DFT results

According to PBEsol, TiNb11 (space group Immm, no. 71) (at a pressure of 4 GPa) has an electronic density of states near the Fermi level (within about 0.4 eV) of 1.399 states/eV per atom.
According to PBEsol, La8Sb3As2S3 (space group C2/m, no. 12) (+1% strain applied along the [001] axis) has an electronic density of states near the Fermi level (within about 0.4 eV) of 0.384 states/eV per atom, an energy relative to the unstrained structure of 0.696 meV per atom and a uniaxial tensile stress (negative in compression) of 0.771 GPa.